Computed values

ωB97X-D3(BJ) gives gaseous MnCl(CO)3⁻ (doublet, anion of: tricarbonylchloromanganese) a manganese–chlorine distance of 2.243 angstrom, a shortest center-to-ligand Mn-C distance of 1.769 angstrom, a largest Mn–C separation between centre and ligand of 1.798 angstrom, a minimum bond angle θ(C–Mn–C) of 89 deg, a largest angle subtended at Mn by two C atoms of 100 deg and a narrowest C–Mn–Cl angle of 117 deg.

ωB97X-D3(BJ) gives gaseous MnCl(CO)2⁻ (quartet, anion of: dicarbonylchloromanganese) (remark: a ground state's spin is unsure) a manganese–chlorine distance of 2.278 angstrom, a r(Mn-C) (center to ligand) of 1.908 angstrom, an angle between two Mn–C bonds of 76 deg and an angle subtended at Mn by C and Cl of 142 deg.